First-principles data

[DD-RSH-CAM] ZnSe (zinc selenide), Be(Zn): only stable charge = 0.00 e
[r²SCAN with HSE06 band edges] rhombohedral barium titanate, P(Ti) (remark: a further charge may be stable; this method missed its lab check): only stable charge = 1 e
[DD-RSH-CAM] Bi3SbTe6 (space group R-3m), S(Te), ordered alloy, Wyckoff position 6c coordinated by 3 Bi atoms at 3.07 Å on average (remark: this method missed its lab check): only stable charge = 0.00 e
[r²SCAN with HSE06 band edges] ZrO2 (space group Pca21), Hf on Zr's site (remark: a further charge may be stable): only stable charge = 0.00 e
[r²SCAN with HSE06 band edges] luzonite Ga3AlAs4 (space group P-43m), La on Ga's site, an ordered alloy: only stable charge = 0.00 e
[DD-RSH-CAM] BiSbTe3 (space group P2/m), Ir(Sb), ordered alloy (remark: this method missed its lab check): only stable charge = 0.00 e